DFT results

LiSbSe2 in #59 was studied in HSEsol (remark: doubtful: it includes the strain energy of another functional's geometry), where its energy relative to the I41/amd ordering equals 9.444 meV atom⁻¹.